Simulation summary

Q: What does DFT-r2SCAN give for SnGeSi$_{4}$C$_{4}$ (#8) (at 12 GPa)?
A: The density of states within about 0.2 eV of the Fermi energy is 0.076 states/eV per atom.